Computed values

Calculations on Mo on the Al site (MoAl) in WAlO₄ (space group C2/m) (site fraction 1/8) with PBEsol+DMFT yield a maximum long-time d-shell magnetic moment in the paramagnetic phase of 2.642 Bohr magnetons and a largest instantaneous d-electron local moment of 2.860 Bohr magnetons. Calculations on a K₂YO₆I(110) slab (space group Fm-3m) (11.6 Å thick film) with HSE06 yield a surface energy of 1.21 J/m2. With HSE06, we obtain for SrCa₃Rh (space group P-1) a calculated bandgap of 0.00 eV. Calculations on LiAlS₂ (space group I-42d) with revTPSS yield a calculated bandgap of 3.66 eV.